Simulation summary

zircon-type ErCrO4, bands: r2scan
functional: constrained RPA (on r²SCAN's bands without spin)
repulsion U in the frontier d bands by constrained RPA: 3.8 eV
Hund's coupling J in the frontier d bands by constrained RPA: 0.40 eV
ratio U/W of the frontier d bands by constrained RPA: 3.56
ratio of the cost of moving an electron between two ions to its orbitals' spread by hopping: 4.00

MgMo2O4 (Fd-3m), bands: r2scan
functional: constrained RPA (on r²SCAN's bands without spin)
repulsion U in the frontier d bands by constrained RPA: 3.7 eV
Hund's coupling J in the frontier d bands by constrained RPA: 0.36 eV
ratio U/W of the frontier d bands by constrained RPA: 1.16
ratio of the cost of moving an electron between two ions to its orbitals' spread by hopping: 1.40